According to r²SCAN, a neutral Co vacancy in Hf3MnCo8 (space group R3m) has a change of the net moment by a vacancy of -0.39 μB.